Computed values

HSE06 on r2SCAN geometries run on gallium zinc oxide (amorphous, 2 Ga per 1 Zn), Ga atom (bonded to 4 O; 3.77 Å from the defect) at an O vacancy (charge +2; the missing O was bonded to 3 Ga; nearest metals Ga at 1.9 Å, Ga at 1.9 Å, Ga at 2.1 Å, Ga at 3.2 Å and Zn at 3.5 Å) (remark: such values missed their lab check; a learned potential made the glass; includes a lasting rearrangement of the glass) finished: quadrupole coupling C_Q of ⁷¹Ga = -11.1 MHz
LAK on r2SCAN geometries run on amorphous Ga-Zn oxide (Ga:Zn = 5:1), Ga atom (bonded to 4 O; to 5 O without the defect; 2.54 Å from the defect) at interstitial H (charge -1; as a hydroxyl; nearest metals Ga at 2.4 Å, Ga at 2.5 Å, Ga at 2.6 Å, Ga at 3.1 Å and Ga at 3.2 Å) (remark: such values missed their lab check; a learned potential made the glass; metals trap two of the electrons; includes a lasting rearrangement of the glass) finished: quadrupole coupling C_Q of ⁷¹Ga = 25.5 MHz
LAK on r2SCAN geometries run on glassy Ga2O3, Ga atom (with a share of the trapped electrons; neighbours O at 1.90 and 1.95 Å; H at 1.68 Å; nearest metal Ga at 2.47 Å; 1.2 Å from the defect) at an O vacancy with one H 2.4 Å away (charge -1; as H on metal; the missing O was bonded to 4 Ga; the metals nearest to the vacant site are Ga at 1.2 Å, Ga at 1.5 Å, Ga at 3.2 Å, Ga at 3.4 Å and Ga at 3.4 Å) (remark: such values missed their lab check; a learned potential made the glass; metals trap two of the electrons) finished: quadrupole coupling C_Q of ⁷¹Ga = -26.7 MHz, field-gradient asymmetry η = 0.77
HSE06 on r2SCAN geometries run on indium gallium oxide (amorphous, 1 In per 5 Ga), Ga atom (bonded to 5 O; 2.84 Å from the defect) at interstitial H (charge -1; as H on metal; nearest metals Ga at 1.6 Å, Ga at 2.3 Å, Ga at 2.4 Å, Ga at 2.8 Å and Ga at 3.0 Å) (remark: such values missed their lab check; a learned potential made the glass; usually not the lowest form at this charge) finished: quadrupole coupling C_Q of ⁷¹Ga = 15.2 MHz
HSE06 on r2SCAN geometries run on indium gallium oxide (amorphous, 1 In per 2 Ga), Ga atom (bonded to 4 O; 3.57 Å from the defect) at interstitial H (charge -1; as H on metal; nearest metals Ga at 1.5 Å, Ga at 2.5 Å, Ga at 3.0 Å, Ga at 3.1 Å and Ga at 3.3 Å) (remark: such values missed their lab check; a learned potential made the glass; usually not the lowest form at this charge) finished: quadrupole coupling C_Q of ⁷¹Ga = -16.2 MHz
r2SCAN run on amorphous indium gallium zinc oxide with an atomic ratio of In:Ga:Zn = 1:4:1, Ga atom (bonded to 6 O; 3.65 Å from the defect) at interstitial H (charge +1; as a hydroxyl; nearest metals Ga at 2.5 Å, Ga at 2.6 Å, Ga at 2.6 Å, Ga at 3.1 Å and Ga at 3.2 Å) (remark: such values missed their lab check; a learned potential made the glass) finished: quadrupole coupling C_Q of ⁷¹Ga = 13.3 MHz, field-gradient asymmetry η = 0.72